First-principles data

DFT-r2SCAN gives hexagonal Sc2Co3In in #194 (remark: doubtful) a G_H of 32.48 GPa, a Young's modulus (Voigt–Reuss–Hill average) of 88.88 GPa, a C11 of 206.3 GPa, a C12 of 71.81 GPa, a C13 of 77.64 GPa and a C33 of 153.6 GPa.